DFT results

Formula & Space group & System & Method & Result & expt. \\
\hline
Rb4Pt3S5 & P63/mcm & - & DFT (r2SCAN) & density 5.56 g/cc; energy above the convex hull of competing phases 36 meV per atom & - \\
BiSeBr & Pnma & - & r²SCAN+D4 & density 6.71 g/cc; energy above the convex hull of competing phases -20 meV per atom & density 6.94 g/cm³ (298 K, X-ray) \\
Fe₇O₁₂ & Im3̄ & - & DFT (r2SCAN) & density 4.94 g/cc; energy above the convex hull of competing phases 116 meV per atom; energy of cohesion 4.96 eV atom⁻¹ & - \\
WV₂SnSrO₁₁ & Pc & - & DFT (r2SCAN) & density 4.73 g/cc; energy of cohesion 5.86 eV atom⁻¹ & - \\
HgSr₂SbO₆ & Fm3̄m & - & DFT (r2SCAN) & density 6.97 g/cc; energy of cohesion 4.19 eV atom⁻¹; electronic DOS g(E_F) 0.22 per eV per atom & - \\
ScMgNaTeSe₂ & R3̄m & - & DFT (r2SCAN) & density 4.02 g/cc; energy above the convex hull of competing phases 36 meV per atom; energy of cohesion 3.90 eV atom⁻¹ & - \\
GaSn2Ge2 & I41/amd & - & r²SCAN+rVV10 & density 5.53 g/cc; energy above the convex hull of competing phases 79 meV per atom; energy of cohesion 3.54 eV atom⁻¹; electronic DOS g(E_F) 0.35 per eV per atom & - \\
PtHgTe₂Cl₂ & P3₁21 & - & r²SCAN+rVV10 & density 7.37 g/cc; energy above the convex hull of competing phases 22 meV per atom & - \\
HfScC₂ & R3̄m & - & DFT (r2SCAN) & density 8.13 g/cc; energy above the convex hull of competing phases 124 meV per atom; energy of cohesion 7.12 eV atom⁻¹; electronic DOS g(E_F) 0.46 per eV per atom & - \\
Hg₂TeS & I4̄2d & - & DFT (r2SCAN) & density 7.61 g/cc; energy above the convex hull of competing phases 26 meV per atom; electronic DOS g(E_F) 0.00 per eV per atom & - \\
ZrBeP & P63/mmc & - & DFT (r2SCAN) & density 5.30 g/cc; energy above the convex hull of competing phases 167 meV per atom; energy of cohesion 5.18 eV atom⁻¹; electronic DOS g(E_F) 0.46 per eV per atom & - \\
NbGe₂ & I4/mmm & ISPIN = 1 & DFT (r2SCAN) & density 8.10 g/cc; energy of cohesion 4.96 eV atom⁻¹; electronic DOS g(E_F) 0.288 per eV per atom & NbGe2 (CrSi2 type, P6222): density 8.295 g/cm³ (X-ray density) \\
Sn4Sb2Te & R-3m & - & DFT (r2SCAN) & density 6.60 g/cc; energy above the convex hull of competing phases 39 meV per atom; electronic DOS g(E_F) 0.20 per eV per atom & - \\
BeAc₂O₄ & P2₁/c & - & DFT (r2SCAN) & density 9.10 g/cc; energy above the convex hull of competing phases 3 meV per atom; energy of cohesion 6.59 eV atom⁻¹ & - \\
LiZrIrSn & F-43m & - & r²SCAN+rVV10 & density 10.18 g/cc; energy above the convex hull of competing phases -125 meV per atom; energy of cohesion 5.52 eV atom⁻¹ & - \\
CuLaCsTe₃ & Cmcm & - & optB86b-vdW & density 5.44 g/cc; energy above the convex hull of competing phases 89 meV per atom; electronic DOS g(E_F) 0.89 per eV per atom & - \\